Task: estimate the r²SCAN+rVV10 result for Sr4SeS3 (P4/mmm) (at a temperature of 300 K).
Answer: lattice thermal conductivity κ_L of an individual 100 nm crystallite along the a axis 5.9 W/mK, intragranular κ_lat along the b axis (grain size 100 nm) 5.9 W/mK and c-axis κ_ph within one 100 nm crystallite 3.9 W/mK

Task: estimate the r2SCAN result for Y6IrO12 (R-3) (at a temperature of 600 K).
Answer: lattice thermal conductivity (k_L) 2.9 W/mK, lattice thermal conductivity without isotope scattering 2.9 W/mK, lattice thermal conductivity κ_L for 100 nm grains 2.3 W/mK, lattice thermal diffusivity (D_lat) 1.0 mm²/s, volumetric specific heat at constant volume 2.88 MJ/(m³ K) and C_v-weighted anharmonic phonon linewidth as % of frequency 4.5

Q: What does r²SCAN and r²SCAN+rVV10 give for SrAg2SiSe4 (I222)?
A: The highest polar LO phonon frequency is 428 cm^-1.

Task: estimate the r2SCAN result for BaZnOTe (P63mc).
Answer: n_o 2.450 and n (E ∥ c) 2.141